{"compound": "an O vacancy near the interface of monoclinic HfO2(001) on amorphous SiO2", "system": "3.4 Å into the monoclinic HfO2 from interface 1, at a site bonded to 3 Hf", "method": "r2SCAN", "remark": "one site in one model; shallow levels aren't counted; the defect moves or rebonds away from this site", "lowest-energy charge state with the Fermi level at the valence-band maximum of monoclinic HfO₂ [e]": 2, "equilibrium charge state q for E_F at the monoclinic HfO₂ CBM [e]": -2}